DFT results

When bare Ir(111) following iodine adsorption, 1.3 × 10¹⁴ cm⁻² I added (0.76 nm² cell) is calculated with r2SCAN+rVV10 (remark: from a provisional projection), the mean ICOHP of the intact Ir–Ir back bonds before modification, for surface Ir bonded to 1 I of the added atoms is -1.53 eV and the ⟨ICOHP⟩ of intact Ir–Ir backbonds, after modification, surface Ir with 1 added I is -1.44 eV.